Computed values

r²SCAN gives monoclinic Ga5Zn2 [C2/c] an ε1 at 633 nm of -34 and an imaginary part of the dielectric function at 633 nm of 28. r²SCAN gives rhombohedral CuSc2Zn16 [R3m] an ε1 at 633 nm of 0.99 and an imaginary part of the dielectric function at 633 nm of 22. r²SCAN gives tetragonal Au3Zr2 [P4/nmm] an ε1 at 633 nm of 10 and an imaginary part of the dielectric function at 633 nm of 24. r²SCAN predicts that trigonal Hg7K2 [P-3m1] has an ε1 at 633 nm of 2.9 and an imaginary part of the dielectric function at 633 nm of 11. r²SCAN gives Ti3Ag [P4/nmm] an ε1 at 633 nm of -6.6 and an imaginary part of the dielectric function at 633 nm of 22. r2SCAN+rVV10 gives rhombohedral Bi3La8SnTe4 [R-3m] an ε1 at 633 nm of 8.7 and an imaginary part of the dielectric function at 633 nm of 7.7. r²SCAN predicts that orthorhombic CoNbV [Imma] has an ε1 at 633 nm of 2.4 and an imaginary part of the dielectric function at 633 nm of 33. r²SCAN predicts that tetragonal AlSiZr4 [P4/mcc] has an ε1 at 633 nm of 1.2 and an imaginary part of the dielectric function at 633 nm of 19.